First-principles data

When one Na atom on free-standing graphene with a six-atom hole (one ring) whose 6 rim atoms each carry one H is calculated with r²SCAN+rVV10 (remark: not checked against measurements), the activation energy for penetration of the sheet from the site where it lands is 1.06 eV.
We ran hybrid DFT (HSE06) on an O vacancy holding one H (charge 0; as H on metal; the missing O was bonded to 2 In, 1 Ga and 1 Zn; nearest metals Ga at 1.8 Å, Zn at 1.8 Å, In at 2.3 Å, In at 3.5 Å and In at 3.6 Å) in InGaZnO₄ (amorphous, quench rate = 270 K/ps) (remark: not checked against measurements; a learned potential made the glass) and found that its energy with respect to the mean of the two adjacent charge states (positive means this state is never stable) is 1.35 eV.
We ran B2GP-PLYP-D3(BJ)//ωB97X-D3(BJ) on the gas-phase electron-impact dissociative ionization ZnH(CF₃) + e⁻ → H⁺ + Zn(CF₃) + 2e⁻ (remark: not checked against measurements) and found that its 0 K thermochemical limit for the reaction is 16.83 eV.
We ran DFT (r2SCAN) on V_O defect in the interface region of a-Al₂O₃ on a-InGaZn₄O₇ (2.1 Å into the amorphous Al2O3 from interface 2, at a site bonded to 3 Al) (remark: one site in one model; a metastable level in HSE06; not converged with the cell's size; the same calculation in HSE06 missed its lab check) and found that its +1/0 CTL referenced to the VBM of amorphous InGaZn₄O₇ is 1.32 eV.